{"compound": "NaBiHf₂O₆", "space_group": "Imm2", "system": "uniaxially strained by -1% along [001]", "method": "MACE-MPA-0 (machine-learned potential)", "remark": "without LO-TO splitting", "highest optical phonon frequency at Γ [cm⁻¹]": 758}
{"compound": "InCl₂I", "space_group": "C2/m", "method": "rVV10", "remark": "without LO-TO splitting", "highest optical phonon frequency at Γ [cm⁻¹]": 334}
{"compound": "In₂SnBi₂", "space_group": "C2/m", "system": "(100)-plane biaxial strain: +1%, cell clamped out of plane", "method": "PET-MAD-S 1.6 (machine-learned potential)", "remark": "doubtful: it relaxed to a cell whose proportions differ from the given one's by over 8%; without LO-TO splitting", "highest optical phonon frequency at Γ [cm⁻¹]": 137}
{"compound": "Cs2AgRhCl6", "space_group": "P-3m1", "system": "+1% biaxial strain in the (10-10) plane", "method": "DFT (r2SCAN)", "remark": "without LO-TO splitting", "highest optical phonon frequency at Γ [cm⁻¹]": 298}
{"compound": "Ag₂Na₃H₅", "space_group": "C2/m", "method": "PET-MAD-S 1.6 (machine-learned potential)", "remark": "without LO-TO splitting", "highest optical phonon frequency at Γ [cm⁻¹]": 1461}
{"compound": "KB2AsO6", "space_group": "R-3", "method": "DFT (r2SCAN)", "remark": "without LO-TO splitting", "highest optical phonon frequency at Γ [cm⁻¹]": 1238}
{"compound": "TaCo₂In", "space_group": "Fm3̄m", "system": "at the lattice parameters of TaRu₂In", "method": "DFT (r2SCAN)", "remark": "without LO-TO splitting", "highest optical phonon frequency at Γ [cm⁻¹]": 178}
{"compound": "K2NiF4-type Rb₂MgF₄", "space_group": "I4/mmm", "system": "ε = +3% along [100], all other strain components zero", "method": "hybrid DFT (HSE06)", "remark": "without LO-TO splitting", "highest optical phonon frequency at Γ [cm⁻¹]": 429}
{"compound": "Ba2IrNi", "space_group": "R3m", "method": "rVV10", "remark": "without LO-TO splitting", "highest optical phonon frequency at Γ [cm⁻¹]": 209}
{"compound": "Cu2InAlTe2Se2", "space_group": "P1", "method": "PET-OMAD-S (machine-learned potential)", "remark": "without LO-TO splitting", "highest optical phonon frequency at Γ [cm⁻¹]": 326}
{"compound": "LuSbI6", "space_group": "C2", "system": "-1% biaxial strain in the (001) plane", "method": "rVV10", "remark": "without LO-TO splitting", "highest optical phonon frequency at Γ [cm⁻¹]": 154}
{"compound": "KTlI₂", "space_group": "R3m", "method": "PET-MAD-S 1.6 (machine-learned potential)", "remark": "without LO-TO splitting", "highest optical phonon frequency at Γ [cm⁻¹]": 111}
{"compound": "CeFeGe3", "space_group": "I4mm", "system": "+1% uniaxial strain along [001]", "method": "DFT (r2SCAN)", "remark": "without LO-TO splitting", "highest optical phonon frequency at Γ [cm⁻¹]": 321}
{"compound": "CdSnSSe", "space_group": "R3̄m", "method": "DFT (r2SCAN)", "remark": "without LO-TO splitting", "highest optical phonon frequency at Γ [cm⁻¹]": 237}
{"compound": "MgScSi₂", "space_group": "P4/mmm", "method": "DFT (r2SCAN)", "remark": "without LO-TO splitting", "highest optical phonon frequency at Γ [cm⁻¹]": 322}
{"compound": "Nb₃Zn₂In", "space_group": "P4/mmm", "system": "at the lattice parameters of Hf₃Zn₂In", "method": "hybrid DFT (HSE06)", "remark": "without LO-TO splitting", "highest optical phonon frequency at Γ [cm⁻¹]": 199}